Calculated properties

* gas-phase oxygen atom transfer reaction Ni(CO)3 + N2O → NiO(CO)3 + N2: ωB97X-D3(BJ) (remark: a species has a lower, rearranged form) d(Ni–O) of the new bond in the first product 1.70 Å, MBO of the newly formed Ni–O bond in product 1 1.46, q_Ni (Hirshfeld, product 1) 0.05 e
* gas-phase protolysis Ni(CH2CHCH2)Cp + HCOOH → Ni(CH2CHCH2)(HCOO) + CpH: ωB97X-D3(BJ) d(Ni–O) of the new bond in the first product 1.97 Å, MBO of the newly formed Ni–O bond in product 1 0.99, q_Ni (Hirshfeld, product 1) 0.18 e, length of the new hydrogen–carbon bond in the second reaction product 1.11 Å, MBO(H–C) for the new bond in the second product 0.92
* intermediate of the gas-phase ligand exchange Ni(acac)2 + AlH3 → NiH(acac) + AlH2(acac), triplet, with both the old and the new bonds; acac: acetylacetonate: ωB97X-D3(BJ) scissile Ni–O bond distance 2.03 Å, Ni–O Mayer BO (bond cleaved in the reaction) 0.63, scissile Al–H bond distance 1.69 Å, Al–H Mayer BO (bond cleaved in the reaction) 0.60, nickel–hydrogen distance for the bond that the reaction forms 1.76 Å, Ni-H MBO (bond formed on reaction) 0.39
* gaseous NiO⁺, quartet, cation of: nickel monoxide: ωB97X-D3(BJ) Ni–O separation 1.639 Å